First-principles data

When arsenic on the phosphorus site in Cs2PtP2 (C2/c) (1 in every 12 substituted) is calculated with r2SCAN meta-GGA (remark: doubtful: it includes the strain energy of another functional's geometry), the substitution energy is 0.07 eV.
We ran PET-OMAD-S (machine-learned potential) on sulfur on the nitrogen site in Ti3GeN2 (P6_3/mmc) (1 in every 16 substituted) and found that its substitution energy is 2.69 eV.
We ran rMS-RPBEl on phosphorus on the nitrogen site in CrWCN (P3m1) (1 in every 9 substituted) (remark: doubtful: it includes the strain energy of another functional's geometry) and found that its substitution energy is 1.30 eV.
We ran SevenNet-0 (machine-learned potential) on arsenic on the selenium site in Sn4SeTe3 (Cmmm) (1 in every 4 substituted) and found that its substitution energy is 0.84 eV.
When zirconium on the iron site in Heusler FeCo2Ge (1 in every 8 substituted) is calculated with r2SCAN meta-GGA (remark: doubtful: it includes the strain energy of another functional's geometry), the substitution energy is -0.14 eV.
We ran r2SCAN+rVV10 on carbon on the germanium site in double perovskite MgLa2GeO6 (1 in every 4 substituted) and found that its substitution energy is 4.88 eV.
When titanium on the selenium site (site 1 of 2) in gamma-GaSe (1 in every 14 substituted) is calculated with HSE06 hybrid DFT (remark: doubtful: it includes the strain energy of another functional's geometry), the substitution energy is 3.65 eV.
When Au substituting for Pd (site 3 of 4) in Nb2PtPd9 (P4/mmm) (1 in 18) is calculated with PET-OMAD-S (machine-learned potential), the substitution energy is 0.69 eV.